Simulation summary

Compound & Symmetry & Theory & Remark & Highest optical phonon frequency at Γ [cm^-1] \\
\hline
Cs2MgPbS4 & I-42m & LDA+SOC & without LO-TO splitting & 334 \\
Nb & Fddd & PBEsol & without LO-TO splitting & 229 \\
Nb$_{2}$RuCu & Fm$\bar{3}$m & BEEF-vdW & without LO-TO splitting & 170 \\
HfSnO4 & Cmmm & PET-MAD-S 1.6+D3(BJ) (machine-learned potential) & without LO-TO splitting & 786 \\